DFT results

gaseous Si(OH)2(OMe)2⁺ (doublet, cation of: dihydroxydimethoxysilane) was studied in ωB97X-D3(BJ), where its lowest Hirshfeld spin population on one methoxo ligand equals 0.15 and its highest Hirshfeld spin population on one methoxo ligand equals 0.83.
Within ωB97X-D3(BJ), gaseous SnMe(OMe)3⁺ (doublet, cation of: trimethoxo(methyl)tin) is found to have a lowest Hirshfeld spin population on one methoxo ligand of 0.01 and a highest Hirshfeld spin population on one methoxo ligand of 0.97.
Within ωB97X-D3(BJ), gaseous SnMe2(OMe)2⁺ (doublet, cation of: dimethoxodimethyltin) is found to have a lowest Hirshfeld spin population on one methoxo ligand of 0.00 and a highest Hirshfeld spin population on one methoxo ligand of 0.97.
gaseous Ti(C5Me5)(OMe)3⁺ (doublet, cation of: trimethoxo(pentamethylcyclopentadienyl)titanium) was studied in ωB97X-D3(BJ), where its lowest Hirshfeld spin population on one methoxo ligand equals 0.00 and its highest Hirshfeld spin population on one methoxo ligand equals 0.06.
gaseous SnH2(OMe)2⁺ (doublet, cation of: dihydridodimethoxotin) was studied in ωB97X-D3(BJ), where its lowest Hirshfeld spin population on one methoxo ligand equals 0.00 and its highest Hirshfeld spin population on one methoxo ligand equals 0.97.
Within ωB97X-D3(BJ), gaseous SiEt(OMe)2 (name: ethyldimethoxosilicon) is found to have a lowest Hirshfeld spin population on one methoxo ligand of 0.09 and a highest Hirshfeld spin population on one methoxo ligand of 0.10.
Within ωB97X-D3(BJ), gaseous GeMe(OMe)3⁺ (doublet, cation of: trimethoxy(methyl)germane) is found to have a lowest Hirshfeld spin population on one methoxo ligand of 0.00 and a highest Hirshfeld spin population on one methoxo ligand of 0.96.